DFT results

DFT-HSE06 run on m-ZrO2, silicon–carbon defect pair (SiZr–CO), charge +1, spin 1/2, on the O site with 4 Zr at a mean 2.21 Å, about C1 symmetry, nucleus: Zr with 7 O at 2.02 to 2.31 Å, 3.21 Å from the atom with the most spin (remark: this charge is never the stable one; the isotropic part lacks core polarization) finished: anisotropic component (A∥ − A_iso)/2 of the ⁹¹Zr hyperfine tensor = -1.30 MHz